Simulation summary

MnRh2Lu (space group Fm-3m), on the lattice of MnRh2Ti | DFT (PBEsol) | elastic Debye temperature θ_D 354.0 K